formula	system	method	remark	result
decomposition of surface-bound Ir(CH2CHCH2)(CO)3 to surface-bound Ir(CH2CCH2)(CO)3 and H on Ir(211) with 2.2 coadsorbed CH2CHCH2 per nm²	periodic surface cell of 1.82 square nanometres	r2SCAN+rVV10//rev-vdW-DF2	the same calculation in rev-vdW-DF2 missed its lab check on clean surfaces' barriers	ETS relative to the gas-phase reactant -3.76 eV; transition-state energy relative to that on the clean surface, both referenced to the gas phase 0.93 eV
the reaction CH3CH(CH3)OH* → CH3C(CH3)OH* + H* on Ru(0001) precovered with 1.3 dmpd per nm²	1.59 nm² cell, dmpd: 2,4-dimethylpentadienyl	r2SCAN+rVV10//rev-vdW-DF2	the same calculation in rev-vdW-DF2 missed its lab check on clean surfaces' barriers; any barrier to entering the layer is left out	ETS relative to the gas-phase reactant -0.14 eV